{"formula": "Mg2RhSi (magnesium rhodium silicide)", "sg": "P63/mmc, No. 194", "xc": "r2SCAN", "CIELAB lightness L*": 79, "a* coordinate in CIELAB color space": -4, "b*": 0.00, "CIELAB chroma C*": 4}